Computed values

Crystal	Method	Decimal logarithm of the hole number density per cubic centimetre	Acceptor level above the valence band maximum [eV]	Supersaturation expressed as a chemical potential difference [eV]
zinc-doped CuGaSe₂ with a dopant concentration of 10^19.4 cm⁻³, grown at 375 °C with anion and copper shares of 1 and 1 respectively	HSE with 33% exact exchange	19.07	0.0408	-0.0210